Calculated properties

We ran r2SCAN meta-GGA on Ce₂N₂Te (P3̄m1, #164) and found that its volume is 20.4 Å³ per atom. When In2AlGaTe4 (P1) is calculated with r2SCAN meta-GGA, the lowest optical phonon at the zone centre (negative if imaginary) is 16.93 cm⁻¹. When Mg₃Ga₂O₆ (R3m, #160) (-1.6% biaxial strain in the (0001) plane) is calculated with HSE06 hybrid DFT, the calculated smallest direct gap is 4.612 eV. We ran MACE-MPA-0 (machine-learned potential) on Cs₃RbPb₄Br₁₂ (Pm, #6) and found that its transverse speed of sound in a polycrystal is 1.069 km/s and its elastic Debye temperature is 103.7 K. We ran r2SCAN meta-GGA on chalcopyrite ZnSnP₂ (+0.8% uniaxial strain along [001]) and found that its lowest optical phonon at the zone centre (negative if imaginary) is 86.40 cm⁻¹. When cubic Laves phase LaCo₂ is calculated with DFT (PBEsol), the magnetic moment is 0.09 μB per atom. We ran r2SCAN meta-GGA on Ba₂AgSi (R3m, #160) and found that its density of states within about 0.2 eV of the Fermi level is 0.552 states/eV per atom, its mean Fermi velocity is 3.138 10⁵ m/s, its Drude plasma energy (mean over directions) is 1.900 eV, its Drude plasma energy (in the basal plane) is 2.236 eV, its Drude plasma energy (along c) is 0.908 eV and its resistivity times mean free path, ρλ (mean over directions) is 45.56 10⁻¹⁶ Ω m². We ran SCAN+rVV10 on ordered Ga₀.₈Al₀.₂N (R3m, #160) and found that its hole mass (harmonic mean over directions) is 0.472 m_e. When Al₃PAs₂ (I4̄m2, #119) (at 3 GPa) is calculated with DFT (PBEsol), the lowest optical phonon at the zone centre (negative if imaginary) is 83.30 cm⁻¹, the mean lattice thermal conductivity at 300 K is 43.40 W/(m K), the lattice thermal conductivity across the c axis at 300 K is 46.55 W/(m K) and the mean lattice thermal conductivity at 300 K with a single isotope of each element is 43.40 W/(m K). When CaPd₂PSi (I4mm, #107) is calculated with DFT (PBEsol), the density of states within about 0.2 eV of the Fermi level is 0.444 states/eV per atom, the shear modulus (Hill average) is 46.72 GPa, the Young's modulus (Hill average) is 124.6 GPa, the elastic constant C11 is 189.8 GPa, the elastic constant C12 is 58.97 GPa and the elastic constant C13 is 108.5 GPa. When BSe (R3̄m, #166) is calculated with r2SCAN+D3(BJ), the lattice constant a is 3.252 Å, the mean distance to the nearest neighbour is 1.885 Å, the shortest distance from B to its first shell of neighbours is 1.680 Å and the longest distance from B to its first shell of neighbours is 1.680 Å. As measured, unstrained MgSiO3 (enstatite, Pbca) has a band gap of 8.8 eV (300 K, normal-incidence specular reflectance). When MgSiO₃ ilmenite (+2.25% shear strain between [11-20] and [0001]) is calculated with r2SCAN+D3(BJ), the calculated smallest direct gap is 7.332 eV. When MgCdZn2S4 (P3m1) is calculated with DFT (PBEsol), the hole mass (harmonic mean over directions) is 0.522 m_e, the shear modulus (Hill average) is 23.32 GPa, the Young's modulus (Hill average) is 62.66 GPa, the elastic constant C11 is 97.64 GPa and the elastic constant C12 is 51.75 GPa. When TiNbMoPt (F4̄3m, #216) is calculated with BEEF-vdW, the formation energy is -0.40 eV per atom. We ran r2SCAN meta-GGA on Au2CdGeTe4 (I-42m) and found that its density is 7.147 g/cm³, its mean distance to the nearest neighbour is 2.697 Å, its lattice constant a is 6.372 Å, its lattice constant c is 12.47 Å and its mean distance from the Ge site to its 4 nearest neighbours is 2.652 Å. We ran DFT-LDA on In₂Al₂PSb₃ (R3m, #160) and found that its volume is 28.9 Å³ per atom. We ran r2SCAN meta-GGA on Ti₃C₂ (P3̄m1, #164) and found that its volume is 12.1 Å³ per atom. When MgLaCuP₂ (P3m1, #156) (-1.6% biaxial strain in the (11-20) plane) is calculated with DFT (PBEsol), the energy relative to the unstrained cell is 5.369 meV/atom and the mean in-plane stress, positive in tension is -2.746 GPa. We ran HISS+SOC on CuAuSn (P4₂/mmc, #131) and found that its calculated band gap is 0.00 eV. When PtRhCu₂ (Cmmm, #65) (on the lattice of PtAgCu2) is calculated with HISS, the density of states within about 0.2 eV of the Fermi level is 0.380 states/eV per atom, the spin polarisation near the Fermi level is -50.79 % and the largest spin moment on one atom is 1.386 μB. When ordered Sn₀.₅Si₀.₅O₂ (I4̄, #82) is calculated with HSE06 hybrid DFT, the lattice constant a is 5.315 Å, the lattice constant c is 7.834 Å, the density is 3.164 g/cm³, the mean distance to the nearest neighbour is 1.672 Å, the shortest distance from O to its first shell of neighbours is 1.621 Å and the longest distance from O to its first shell of neighbours is 1.621 Å. When SrAl₂Sb₂ (R3̄m, #166) is calculated with r2SCAN meta-GGA, the formation energy is -0.57 eV per atom. We ran EAM (force field) on MgCuAl (Imma) (at 15 GPa) (remark: without LO-TO splitting) and found that its highest zone-center phonon is 440 cm⁻¹. When Mg₃Hg₂ZnS₆ (P3m1, #156) is calculated with r2SCAN meta-GGA (remark: without LO-TO splitting), the highest zone-center phonon is 401 cm⁻¹.